DFT results

Formula, Symmetry, Case, Functional, Remark, E_f [eV]
BaSrW2O8, I-4m2, "neutral O vacancy (site 1 of 2), 36-atom cell, from the pure elements", r2SCAN, -, 5.5
monoclinic Ta5WCN5, "Pm, #6", "neutral missing Ta atom (VTa) (site 5 of 5), 24-atom supercell, elemental reference states", PBEsol, -, 4.1
trigonal CdSb2O6, "P-31m, #162", "neutral missing Sb atom (VSb), 27-atom supercell, elemental reference states", r2SCAN, doubtful: it includes the strain energy of another functional's geometry, 13.6
tetragonal Ba2GaAl4Si3, "P-4m2, #115", "neutral antisite Ga on the Si sublattice (GaSi) (4-fold site), 40-atom supercell, elemental reference states", PBEsol, -, -0.3